Simulation summary

| Compound | Space group | Case | Method | Remark | Result |
|---|---|---|---|---|---|
| clean bixbyite Y2O3(111) | - | top Y atom (originally bonded to 5 O) carrying 2 CF3COO (the surface has 2 H on its O atoms), cell area 1.94 nm² | r2SCAN+rVV10 | a state may be metastable | Y Bader charge 2.16 e; total Bader charge of the ligands -1.75 e; Y atom outward displacement -0.01 angstrom; minimum Y-surface bond length 2.08 angstrom; number of remaining Y–surface bonds 3 |
| otherwise H-covered diamond(111) | - | reaction H(g) + SiH3* → SiH2* + H2(g) (abstraction by a radical) at a surface C atom, a neighbouring C bears H, 0.88 nm² cell | ωB97M-V//r2SCAN+rVV10 | not checked against measurements | ΔE_ads before reaction (negative if bound) 0.08 eV; reaction energy ΔE, separated reactants → separated products -0.60 eV; product-complex energy relative to the separated reactants (products adsorbed, not yet desorbed) -0.65 eV; product desorption energy 0.05 eV |
| AlN(0001), with three F for every four top Al atoms | - | surface F atom (bonded to Al, and to Al of the adsorbate; 0.1 Å below the adsorbate-free surface's top heavy atom) beside intact adsorbed AlMe2Cl, coverage 1.00 per nm² | HSE06 ΔSCF on r2SCAN+rVV10 geometries | its lab check passed, but had no case like this; the slab has an unscreened polarization field; the slab's own field lowers the top's lines by roughly 0.55 eV against the substrate's; at best metastable, as a reacted form is lower; a bond of the surface opens | F 1s core-level binding energy (CLBE, from the surface's pre-adsorption vacuum level, aligned to one measured peak) 693.49 eV |
| a shorted capacitor of polar (Pca21) HfO2 (111) between Ru(0001) electrodes | - | 6 cation planes thick, hcp Ru strained to fit the film, abrupt single-domain model, polarization counted from cubic fluorite, with 1/2 O removed for each outermost cation at its top interface, polarized away from the top interface | PBEsol on r2SCAN+rVV10 geometries | not checked against measurements; includes any change in the interface's reconstruction | energy relative to the stoichiometric interface (O2 reference at 0 K, uncorrected) 3.72 eV per O removed |
| gaseous GaMe(OtBu) | - | name: (tert-butoxo)(methyl)gallium | binary-encounter-Bethe (BEB) theory on Hartree-Fock orbitals with an ωB97M-V threshold | this method missed its lab check | maximum total electron-impact ionization cross section 17.9 Å² |
| β-Ga2O3 | C2/m | Zr on Ga's site next to a vacancy of O, on the Ga site with 6 O neighbours at a mean 2.00 Å and the O site with 3 Ga neighbours at a mean 1.87 Å, net spin 1 μB at charge +2 and 0 μB at charge +1, in a metastable form at charge +2 | r2SCAN meta-GGA | one charge is never the lowest (negative U); the pair isn't bound at some charges; such energies were too low in their lab check | vertical emission energy for radiative electron capture at charge state +2 0.99 eV |
| a-InGaZnO (In:Ga:Zn = 2:1:3) | - | Zn atom (bonded to 4 O and 1 H; to 4 O without the defect; 2.22 Å from the defect) at an O vacancy with one H 3.7 Å away (charge +1; as H on metal; the missing O was bonded to 3 In and 2 Zn; the metals nearest to the vacant site are Zn at 2.2 Å, In at 2.2 Å, In at 2.3 Å, In at 2.5 Å and Zn at 2.5 Å) | r2SCAN meta-GGA | not checked against measurements; a learned potential made the glass; without the cell's charged background, about 0.2 eV higher per unit of positive charge; with the core hole its sign may differ | initial-state Zn 1s core-level binding energy shift relative to the Zn average in the defect-free film -0.35 eV; Zn 1s BE shift (initial state only, same atom, defective minus pristine) 0.07 eV |
| bare monoclinic ZrO2(-111) | - | adsorbed product of the step SiCl3* → SiCl2* + Cl* (earlier: Si2Cl6 dissociates at its bond to SiCl3; SiCl3 = trichlorosilyl), coverage 0.75 per nm² | r2SCAN on r2SCAN+rVV10 geometries | the product may have lower forms | adsorbate-induced vacuum level shift relative to the adsorbate-free surface 0.95 eV |
| isolated gold adatom on the (111) surface of silver subjected to 1.5% tensile biaxial strain | - | - | DFT (PBEsol) | not checked against measurements | surface migration energy by the hopping mechanism, easiest direction 0.095 eV |
| bare (0001) surface of α-Al2O3 | - | C atom (bonded to O and Co, and to O of the surface) of intact adsorbed dicobalt hexacarbonyl tert-butylacetylene, 0.73 nm⁻² coverage | r2SCAN ΔSCF on r2SCAN+rVV10 geometries | its lab check passed, but had no case like this; a bond of the surface opens; less sure, as electrons probably drifted into a level that the hole pulls down | C 1s core-level binding energy (CLBE, from the surface's pre-adsorption vacuum level, aligned to one measured peak) 293.27 eV |
| a-GaZnO (Ga:Zn = 1:1) | - | Zn atom (bonded to 4 O; 3.84 Å from the defect) at an O vacancy holding one H (charge +1; as H on metal; the missing O was bonded to 2 Ga and 1 Zn; nearest metals Ga at 1.8 Å, Ga at 2.7 Å, Zn at 3.0 Å, Zn at 3.5 Å and Ga at 3.6 Å) | r2SCAN meta-GGA | such values missed their lab check; a learned potential made the glass | zinc-67 quadrupolar coupling C_Q 19.4 MHz; electric-field-gradient (EFG) asymmetry η 0.65 |
| gaseous BH2(NEtMe) | - | name: (ethylmethylamino)borane | G0W0@ωB97X-D3(BJ)//ωB97X-D3(BJ) | - | vertical ionization energy from occupied level 1 (counted from the HOMO, degenerate levels as one) 9.8 eV; vertical ionization energy from occupied level 2 (counted from the HOMO, degenerate levels as one) 11.7 eV; vertical ionization energy from occupied level 3 (counted from the HOMO, degenerate levels as one) 12.6 eV; vertical ionization energy from occupied level 4 (counted from the HOMO, degenerate levels as one) 13.0 eV; vertical ionization energy from occupied level 5 (counted from the HOMO, degenerate levels as one) 13.5 eV; vertical ionization energy from occupied level 6 (counted from the HOMO, degenerate levels as one) 14.3 eV |